Simulation summary

With r²SCAN+rVV10, we obtain for the cubic SrMg(110)/rhombohedral MnTiO3(10-14) interface a d_min (film–substrate) of 2.00 Å and an interface dipole potential step ΔV of -0.87 eV.
Calculations on the cubic ZrB12(110)/cubic InAs(110) interface with r²SCAN+rVV10 yield a d_min (film–substrate) of 2.04 Å and an interface dipole potential step ΔV of 0.76 eV.
With r²SCAN+rVV10, we obtain for Pnma IrGe(011) on C2/c Nb2O5(100) a d_min (film–substrate) of 1.88 Å and an interface dipole potential step ΔV of -0.17 eV.
With r²SCAN+rVV10, we obtain for the hexagonal MoC(10-11)/trigonal MgO2H2(0001) interface a d_min (film–substrate) of 2.00 Å and an interface dipole potential step ΔV of 3.03 eV.
Calculations on the cubic Al(100)/orthorhombic In4Te3(010) interface with r²SCAN+rVV10 yield a d_min (film–substrate) of 2.79 Å and an interface dipole potential step ΔV of -0.17 eV.
Calculations on the cubic Pt(110)/tetragonal MnF2(100) interface with r²SCAN+rVV10 yield a d_min (film–substrate) of 2.22 Å and an interface dipole potential step ΔV of -0.41 eV.
With r²SCAN+rVV10, we obtain for the cubic BaTe(100)/SiC(100) (F-43m) interface a d_min (film–substrate) of 2.17 Å.
With r²SCAN+rVV10, we obtain for the cubic Si(100)/tetragonal ZnSnP2(100) interface, fit 3 a closest approach of atoms across the junction of 2.28 Å.
Calculations on P6/mmm AlB2(0001) on C2 BaTi2O5(001) with r²SCAN+rVV10 yield a d_min (film–substrate) of 3.18 Å and an interface dipole potential step ΔV of 1.35 eV.
With r²SCAN+rVV10, we obtain for the hexagonal Ti2AlC(0001)/orthorhombic Cu2HgSiS4(010) interface a d_min (film–substrate) of 2.33 Å and an interface dipole potential step ΔV of -0.07 eV.
With r²SCAN+rVV10, we obtain for the cubic Nb3Au(110)/tetragonal InGaAs2(100) [zincblende (110)] interface a d_min (film–substrate) of 2.57 Å and an interface dipole potential step ΔV of -0.22 eV.
With r²SCAN+rVV10, we obtain for I4/mmm WSi2(101) on Fddd SrN6(011) a d_min (film–substrate) of 2.12 Å and an interface dipole potential step ΔV of 1.31 eV.